formula; system; theory; remark; Voronoi spin population of the atom [electrons]
3C-silicon carbide; Co(Si), 3C polytype, charge -1, spin 2, about D2d symmetry, nucleus: Co with 4 C at 1.99 Å, part of the defect and with the most spin; PBEsol on HSE06 geometries; not a gapped ground state in this method; 2.282
baddeleyite-type hafnium dioxide; Ta(Hf)-Sr(Hf) associate, charge -2, spin 1/2, about C1 symmetry, nucleus: Hf with 7 O at 2.05 to 2.23 Å, 3.4 Å from the atom with the most spin; DD-PBE0 on HSE06 geometries; -; 0.008